Computed values

Crystal, Case, Theory, Remark, net growth per cycle of nickel at a deposition temperature of 300 °C [atoms/nm²], net growth per cycle of silicon at a deposition temperature of 300 °C [atoms/nm²]
"thermal ALD of NiSi on Ni/Si-terminated NiSi(010) (axes b < a < c) from Ni(acac)2, then SiH3CH3", "doses: 10 Pa for 2 s then 100 Pa for 10 s, with 5 s purges, acac: acetylacetonate", a mean-field microkinetic model on r2SCAN+rVV10//rev-vdW-DF2 (worse than guessing on published processes), "this model missed its lab check; the precursor already loosens a ligand as it lands; the model has no sink for the precursor's carbon, so any that stays limits growth; saturation is unsure, as dense layers rebuild the surface; no growth of NiSi, with solid SiC favoured; that may be false, as this functional puts deposition too far uphill", 0.00, 0.00